{"formula": "α-cristobalite SiO2(101) surface with 4.9 single silanol groups per nm²", "case": "C atom (in C4H12NO3Si; bonded to 3 H and Si) of the adsorbed product of the step O-SiMe2(NMe2)* + O3 → O-SiMe(NMe2)(CH2-OOOH)* (earlier: SiMe2(NMe2)2 binds at O-H and loses NMe2 as HNMe2), adsorption density 0.61 nm⁻²", "xc": "r²SCAN ΔSCF on r²SCAN+rVV10 geometries", "remark": "not checked against measurements; the product may have lower forms", "core-level C 1s binding-energy shift (relative to C bonded to 3 H and Si in gaseous SiMe2(NMe2)2) [eV]": 0.55, "initial-state part of the C 1s shift (relative to C bonded to 3 H and Si in gaseous SiMe2(NMe2)2) [eV]": 1.04, "final-state (screening) part of the C 1s shift (relative to C bonded to 3 H and Si in gaseous SiMe2(NMe2)2) [eV]": -0.49}